Computed values

r2SCAN run on Cd1 Cu2 S3 Si1 Te1 (space group Cm, monoclinic) finished: electron band mass = 0.20 m_0
r2SCAN run on Mg-Ru-Cd compound Mg₂RuCd (space group Imm2, orthorhombic), using the Mg₂RuIn cell parameters finished: λe-ph = 0.407, electron mean free path at room temperature = 6.296 nm
r2SCAN run on Mn-Al compound Mn₅Al₂ (space group C2/m, monoclinic), under an applied pressure of 6 GPa finished: near-Fermi-level density of states (DOS, window half-width ≈ 0.2 eV) = 0.825 states/eV per atom
GW (G0W0@PBE) run on Al2 As1 Sb1 (space group P3m1, trigonal) finished: theoretical bandgap energy = 1.1 eV